Simulation summary

compound; space group; system; theory; result
potassium uranium oxide (K₂UO₄); I4/mmm; -; PBEsol+U; "calculated largest spacing between adjacent energy levels near the Fermi level 2.835 eV; calculated ε(lowest unoccupied) − ε(highest occupied) 2.835 eV"
ScGe₂TaO₈; I-4; Va(Ge)× (site 2 of 2), 24-atom supercell; HSE06; "calculated largest spacing between adjacent energy levels near the Fermi level 2.439 eV; calculated ε(lowest unoccupied) − ε(highest occupied) 2.439 eV; net spin magnetization integrated over the cell 4 μ_B; maximum atom-resolved spin moment 0.834 μ_B"